Calculated properties

Within derived from first-order quasi-harmonic phonons in HSE06 (with r2SCAN's k-mesh correction), ZnMgS₂ (P4̄m2) is found to have an abs(mean αL − 17 × 10⁻⁶/K) at 300 K (HSE06) of 10.72 10⁻⁶/K.
ZnMg₂Te₃ (Cc) was studied in derived from first-order quasi-harmonic phonons in HSE06 (with r2SCAN's k-mesh correction), where its abs(mean αL − 17 × 10⁻⁶/K) at 300 K (HSE06) equals 10.37 10⁻⁶/K.
ZrMgO₃ (R3̄) was studied in derived from first-order quasi-harmonic phonons in HSE06 (with r2SCAN's k-mesh correction), where its abs(mean αL − 17 × 10⁻⁶/K) at 300 K (HSE06) equals 8.32 10⁻⁶/K.